Computed values

* 5-atom Fe nanocluster on the clean (10-10) face of wurtzite-type ZnO, lowest form found, unreacted with the surface: rev-vdW-DF2 (remark: the same calculation in r2SCAN+rVV10 missed its lab check; rests on an intact structure that is metastable against reacting with the surface) energy to split into adsorbed clusters of 3 and 2 atoms 1.97 eV